First-principles data

When an Cu self-adatom at a close-packed step on Cu(100), Co impurities filling alternate edge positions is calculated with transition-state theory on RPBE with PBEsol's prefactor (remark: the same calculation in r2SCAN+rVV10 missed its lab check on barriers; the added element's arrangement is assumed), the rate per path of hopping on the terrace (25 °C) is 13000 s⁻¹, the rate per path of hopping on the terrace (100 °C) is 670000 s⁻¹, the rate per path of hopping on the terrace (250 °C) is 5.8e+07 s⁻¹ and the rate per path of hopping on the terrace (400 °C) is 6.8e+08 s⁻¹.